{"compound": "indium nitride", "space_group": "P6₃mc, hexagonal", "system": "wurtzite structure, in shear on (0001) along [2-1-10], other stresses relaxed", "method": "DFT (r2SCAN)", "minimum In–N distance at maximum stress among atoms that are neighbors in the unstrained crystal [Å]": 2.15, "longest In-N distance at maximum stress among pairs that are neighbours in the undeformed lattice [Å]": 2.21}